DFT results

Task: estimate the LAK result for CoPtO2 in R-3m (remark: not checked against measurements).
Answer: Sharvin conductance per unit area through the (0001) plane 0.0103 ×10¹⁵ S/m², Sharvin conductance per unit area through the (10-10) plane 0.406 ×10¹⁵ S/m², Sharvin conductance per unit area through the (11-20) plane 0.443 ×10¹⁵ S/m², Sharvin conductance per unit area through the (10-11) plane 0.402 ×10¹⁵ S/m² and direction-averaged specific Sharvin conductance 0.335 ×10¹⁵ S/m²

Task: estimate the LAK result for LuCu2 in Imma (remark: not checked against measurements).
Answer: Sharvin conductance per unit area through the (111) plane 0.739 ×10¹⁵ S/m² and direction-averaged specific Sharvin conductance 0.665 ×10¹⁵ S/m²

Q: What does HSE06 give for monoclinic cobalt monogermanide (remark: not checked against measurements; this method has a lower state, which isn't used)?
A: The Sharvin conductance per unit area through the (111) plane is 0.795 ×10¹⁵ S/m² and the direction-averaged specific Sharvin conductance is 0.613 ×10¹⁵ S/m².

Task: estimate the RPBE result for Lu2Ni2Al in Immm (remark: not checked against measurements).
Answer: Sharvin conductance per unit area through the (111) plane 0.603 ×10¹⁵ S/m² and direction-averaged specific Sharvin conductance 0.559 ×10¹⁵ S/m²

Q: What does r²SCAN + spin-orbit coupling give for Ni2AuSn4 in R-3m (remark: not checked against measurements)?
A: The Sharvin conductance per unit area through the (0001) plane is 0.413 ×10¹⁵ S/m², the Sharvin conductance per unit area through the (10-10) plane is 0.661 ×10¹⁵ S/m², the Sharvin conductance per unit area through the (11-20) plane is 0.640 ×10¹⁵ S/m², the Sharvin conductance per unit area through the (10-11) plane is 0.659 ×10¹⁵ S/m² and the direction-averaged specific Sharvin conductance is 0.568 ×10¹⁵ S/m².

Task: estimate the RPBE result for Ta3B4 in Immm (remark: not checked against measurements).
Answer: Sharvin conductance per unit area through the (111) plane 0.712 ×10¹⁵ S/m² and direction-averaged specific Sharvin conductance 0.700 ×10¹⁵ S/m²